With PBE, we obtain for the (0 1 0) TiIrSi₂ surface (Pmc2₁) (thickness t = 4.7 Å) a work function of 4.78 eV.
Calculations on the (112̄0) hcp rhenium surface (P6₃/mmc) (thickness t = 12.4 Å) with r2SCAN yield a work function of 4.54 eV. Measurements on it find a work function of 5.08 eV (single crystal, (11-20) face, clean surface, field emission).
Calculations on a slab cut parallel to the (111) plane of RuGe₂ (slab thickness of about 14 Å) with PBE yield a work function of 4.62 eV.
With PBE, we obtain for the (112̄0) IrPtAu₂ surface (P6̄m2) (thickness t = 6.9 Å) a work function of 5.06 eV.
Calculations on the (0 1 0) NiSi₂P₃ surface (Imm2) (thickness t = 11.1 Å) with optB86b-vdW yield a work function of 5.67 eV.
Calculations on the (1 0 0) BaMgSi surface (P4/nmm) (thickness t = 11.5 Å) with WC yield a work function of 2.93 eV.
Calculations on the (101̄0) Zr₃Ru₃VSi₂ surface (P6̄2m) (thickness t = 11.5 Å) with PBE yield a work function of 3.47 eV.
With PBE+D3(BJ), we obtain for a two-dimensional (2D) nanosheet of VOF (vanadium(III) oxyfluoride) (Pmmn) (1-layer) a work function of 5.45 eV.
With PBE, we obtain for the (10-10) surface of TaNb2C3 (P-3m1) (10.9 Å film) a work function of 4.11 eV.
With optB88-vdW, we obtain for a slab cut parallel to the (100) plane of WNb (approx. thickness 10 Å, Ni instead of the outermost Nb) a work function of 4.14 eV.
With PBEsol, we obtain for a (311) film of AuGe2 (about 8 Å thick, with Al for the outermost Ge) a work function of 4.41 eV.
Calculations on the (0 1 0) Ta₃CN₂ surface (Amm2) (thickness t = 13.8 Å) with PBE yield a work function of 4.42 eV.
With PBEsol, we obtain for the (1 1 0) bcc potassium surface (thickness t = 7.5 Å) a work function of 2.44 eV. In the lab, it shows a work function of 2.39 eV (single crystal, (110) face).
Calculations on the (0001) C40 niobium disilicide surface (P6₂22) (thickness t = 4.4 Å) with PBEsol yield a work function of 4.40 eV. Experimentally, NbSi2 (P6222) has a work function of 4.18 eV (298 K).
With LDA, we obtain for the (100) surface of SrPd2As2 (I4/mmm) (8.7 Å film) a work function of 4.18 eV.
Calculations on the (1 1 0) ordered NiGe₀.₅Si₀.₅ surface (Pmm2) (thickness t = 9.1 Å) with PBEsol yield a work function of 4.61 eV.
With LDA, we obtain for the (0 0 1) TiGeSi surface (C2/c) (thickness t = 4.4 Å) a work function of 4.04 eV.
With vdW-DF-cx, we obtain for the (100) surface of Mo2Re (Fmmm) (4.7 Å film) a work function of 3.76 eV.
Calculations on the (0001) surface of Sc3Al (P63/mmc) (5.0 Å film) with LDA yield a work function of 3.91 eV.
With LDA, we obtain for a two-dimensional (2D) nanosheet of YCI a work function of 4.50 eV.
Calculations on a slab cut parallel to the (001) plane of PtCu₂Al₂ (~13 Å thick ({110} of the parent tetragonal lattice), outermost Cu replaced by Ni) with r2SCAN yield a work function of 4.22 eV.
With PBE, we obtain for the (001) surface of In (I4/mmm) (11.6 Å film) a work function of 3.94 eV. In the lab, In (I4/mmm) shows a work function of 4.09 eV (polycrystal, photoelectric effect).
Calculations on the (111) surface of CuAu3 (Pm-3m) (6.9 Å film) with PBEsol yield a work function of 5.28 eV.
Calculations on the (1 0 1) PdPb₂ surface (I4/mcm) (thickness t = 11.1 Å) with r2SCAN yield a work function of 4.03 eV.